At the PBEsol level, a neutral vacancy on the nitrogen sublattice (site 2 of 3) in Al₂B₃N₅ (space group C2, monoclinic) (30-atom supercell, referenced to the pure elements) (remark: doubtful) shows a formation energy of 5.23 eV.

At the PET-OMat-S+D3(BJ) (machine-learned potential) level, Zr₆Ba₂BCl₁₇ (space group I4/m, tetragonal) shows an E_form of -2.21 eV/atom.

According to HSEsol, the diamond cubic silicon(111) surface (space group Fd3̄m, cubic) (d_slab = 9.4 Å, hydrogen termination) has a theoretical smallest valence-to-conduction band gap at the same k-point of 2.546 eV. Measurements on bulk Si (Fd-3m) find a smallest direct gap of 3.4 eV (300 K).

At the PBE level, GaAlSc₂O₆ (space group R3, rhombohedral) shows a theoretical bandgap energy of 4.49 eV.

At the LDA level, antimony at the molybdenum position in MoWS₄ (space group P6̄m2, hexagonal) (1/4 substitution) (remark: doubtful: it includes the strain energy of another functional's geometry) shows a substitutional energy of 5.80 eV.

At the HSE06 level, the In₃P₂Sb(100) surface (space group Imm2, orthorhombic) (8.7 Å thick) shows a theoretical bandgap energy of 1.71 eV.

According to PBEsol, the (010) surface of NaAgCo2O4 (space group C2/m) (5.7 Å film) has an ionization potential (IP) of 3.75 eV.

According to PBE, Ir3RuRh6Ni2Al12 (space group Fmm2) has an atomic volume of 13.4 A^3/atom.

According to LDA, a neutral vacancy on the vanadium sublattice in C15 Laves phase V₂Ta (24-atom simulation cell) has an electronic density of states near the Fermi level (within about 0.4 eV) of 1.062 states/eV per atom.

According to r2SCAN, HgCdCs₂Cl₆ (space group Fm3̄m, cubic) (remark: doubtful) has a harmonic average of the effective mass of holes over crystal directions of 0.593 m_e.

According to PBE, Mg2SnGeN4 (space group Pc) has an average distance between Mg and its 4 nearest neighbours of 2.111 Å.

At the PBEsol0 level, Zn₄MgO₅ (space group C2/m, monoclinic) shows a theoretical widest gap in the density of states around E_F of 3.856 eV and a theoretical occupied-unoccupied gap of 3.856 eV. Experimentally, Zn0.8Mg0.2O (alloy, wurtzite, P63mc) has an optical gap of 3.75 eV (film, 300 K, nominal composition, Mg fraction 0.1725 by EDX, Tauc plot of absorption).

At the r2SCAN level, AlBNAs (space group Cm, monoclinic) shows an electronic density of states near the Fermi level (within about 0.2 eV) of 0.198 states/eV per atom and an average band velocity magnitude at E_F of 9.433 10⁵ m/s.

According to PBEsol, Si₅C (space group I4̄m2, tetragonal) has an atomic volume of 16.4 A^3/atom.

According to PBEsol, the Nowotny–Juza CdLiAs(110) surface (4.5 Å thick) has an ionization potential (IP) of 4.35 eV.

At the PBEsol level, Ag3In (space group Fmmm) shows a theoretical bandgap energy of 0.00 eV.

At the PBEsol level, Mo₃WS₈ (space group P6̄m2, hexagonal) shows a theoretical widest gap in the density of states around E_F of 0.718 eV and a theoretical occupied-unoccupied gap of 0.718 eV.

At the PET-OMat-S (machine-learned potential) level, phosphorus at the germanium position in Si₂CGe (space group P4̄m2, tetragonal) (1/8 substitution) shows a substitutional energy of -0.65 eV.

According to PBEsol, SnHfZn₂O₆ (space group P2₁/c, monoclinic) has an atomic volume of 11.1 A^3/atom.

At the PET-OMat-S+D3(BJ) (machine-learned potential) level, Al₂GaAsSb₂ (space group P3m1, trigonal) shows a compression modulus of 58 GPa.

At the LDA level, nitrogen at the carbon position (site 2 of 6) in ZrSiC₂ (space group P3m1, trigonal) (1/24 substitution) (remark: doubtful: it includes the strain energy of another functional's geometry) shows a substitutional energy of -1.85 eV.

According to r2SCAN, Cr₂ThB₆ (space group Immm, orthorhombic) has an electronic density of states near the Fermi level (within about 0.4 eV) of 0.370 states/eV per atom.

According to PET-OMAD-S (machine-learned potential), the Si₂GeSn(112̄0) surface (space group R3m, rhombohedral) (d_slab = 8.1 Å, hydrogen termination) has a surface energy referenced to the bulk and molecular H₂ of 0.145 J m⁻².

At the LDA level, VAlSe₄ (space group P2/m, monoclinic) shows a total magnetic moment per atom of 0.00 μ_B/atom.

According to PBE, the AlIn₂Cu₃O₆(100) surface (space group C2/m, monoclinic) (14.3 Å thick) has a nearest-neighbor distance averaged over all atoms of 1.893 Å, a slab thickness between the outermost nuclei of 13.64 Å and a smallest interatomic separation of 1.807 Å.

According to PBE+D3(BJ), a neutral zinc-on-selenium antisite (site 2 of 5) in ZnCd₅SSe₅ (space group P3m1, trigonal) (36-atom supercell, referenced to the pure elements) (remark: doubtful: it includes the strain energy of another functional's geometry) has a formation energy of 3.89 eV.

At the PBE level, a neutral gold-on-palladium antisite in L12 Au₃Pd (space group Pm3̄m, cubic) (in the gold-rich limit, using a cell of 32 atoms) shows a formation energy of -0.16 eV.

According to PBE+D3(BJ), Pt₂VSe₆ (space group C2/m, monoclinic) (remark: doubtful: the cell's symmetry or starting geometry may have kept it from a lower structure) has an electronic density of states near the Fermi level (within about 0.2 eV) of 0.461 states/eV per atom, a spin polarisation near the Fermi level of 65.71 % and a maximum local spin moment of 1.465 μ_B.

According to PBEsol, Ti₂Hf (space group P3̄m1, trigonal) has a unit cell dimension a of 3.008 Å and a c-axis lattice parameter of 14.13 Å.

According to PET-OMat-S (machine-learned potential), zinc diarsenide (space group I4₁22, tetragonal) has a highest zone-center phonon frequency of the computed cell of 253.8 cm^-1.

According to PBE, MoAl₂W₃N₆ (space group Cm, monoclinic) has an E_form of -0.45 eV/atom.

At the PBEsol level, the Nb₂TaN₃(010) surface (space group Amm2, orthorhombic) (7.3 Å thick) shows a nearest-neighbor distance averaged over all atoms of 2.130 Å, a slab thickness between the outermost nuclei of 5.698 Å and a smallest interatomic separation of 2.037 Å.